First-principles data

Q: What does r²SCAN give for rhombohedral CdZn3S2Se2 (R3m, No. 160) (under biaxial strain of +2.4% in the (11-20) plane)?
A: The atomic volume is 23.2 Å^3/atom.

Q: What does rigid-ion Morse (force field) give for orthorhombic ordered Mg0.25Zn0.75O (Amm2, No. 38) (under biaxial strain of -2.4% in the (010) plane)?
A: The atomic volume is 12.0 Å^3/atom.

Q: What does MACE-MPA-0 (machine-learned potential) give for lithium niobate-type zinc metagermanate?
A: The atomic volume is 9.9 Å^3/atom.

Q: What does PET-OMat-S (machine-learned potential) give for PbHgSSe (Pmm2) (at 4.5 GPa)?
A: The atomic volume is 24.4 Å^3/atom.